Computed values

We ran r2SCAN meta-GGA on RhAg8 [I4/mmm] and found that its formation energy from the elements is 0.08 eV/atom.

We ran r2SCAN meta-GGA on LaZn9In2 [R-3m] and found that its formation energy from the elements is -0.14 eV/atom.

When KNi2O4 [P-1] is calculated with r²SCAN+U, the formation energy from the elements is -1.12 eV/atom.

When C6H8BaO10S2 [P-1] is calculated with r²SCAN+rVV10, the formation energy from the elements is -1.04 eV/atom.

When SrZnTi2O6 [C2/c] is calculated with r2SCAN meta-GGA, the formation energy from the elements is -2.99 eV/atom.

We ran r²SCAN+rVV10 on La2Au2Sb [P4/mbm] and found that its formation energy from the elements is -0.99 eV/atom.

We ran r²SCAN+rVV10 on Li3PaBr8 [R-3m] and found that its formation energy from the elements is -1.61 eV/atom.

We ran r2SCAN meta-GGA on Ti2Cu2Al [P4_2/mnm] and found that its formation energy from the elements is -0.27 eV/atom.

We ran r2SCAN meta-GGA on NbVCP [P63mc] and found that its formation energy from the elements is -0.81 eV/atom.

When MgMn5Cl12 [C2/m] is calculated with r²SCAN+U+rVV10, the formation energy from the elements is -1.72 eV/atom.

We ran r2SCAN meta-GGA on YAu2Ga2 [P4/nmm] and found that its formation energy from the elements is -0.67 eV/atom.

When La3AmO7 [Cmcm] is calculated with r2SCAN meta-GGA, the formation energy from the elements is -3.44 eV/atom.